ErPdAs in F-43m, using the ErPdSb cell parameters; HSE; calculated band-gap energy 0.00 eV